First-principles data

* La2FeIr3P4 (lanthanum iron iridium phosphide) in P-4m2, #115: DFT-r2SCAN site-averaged Fe spin moment (incl. induced contributions) 2.67 μ_B